Computed values

DFT (r2SCAN) gives the (100) surface of WNbO<sub>4</sub> (#113) (7.4 Å film) a work function Φ of 4.81 eV. DFT-PBE predicts that the (010) surface of Zr<sub>2</sub>HfCN<sub>2</sub> (#44) (9.1 Å film) has a work function Φ of 2.48 eV. MS2 predicts that the (110) surface of B20 AlPt (#198) (10.4 Å film) has a work function Φ of 4.68 eV. DFT-PBEsol gives the (010) surface of NbTa (#65) (13.9 Å film) a work function Φ of 4.71 eV. DFT-PBE gives the (110) surface of Fe3Si (Fm-3m) (7.9 Å film) a work function Φ of 4.77 eV. DFT-PBE predicts that the (11-20) surface of WC-type molybdenum mononitride (#187) (8.5 Å film) has a work function Φ of 4.30 eV. In experiments on MoN (phase not stated), the work function is 5.33 eV (capacitor top electrode material). DFT-PBE predicts that the (100) surface of HfZrC2 (P4/nmm) (6.6 Å film) has a work function Φ of 3.19 eV. DFT-PBEsol gives the (10-10) surface of MoSiC<sub>2</sub> (#186) (5.4 Å film) a work function Φ of 4.61 eV.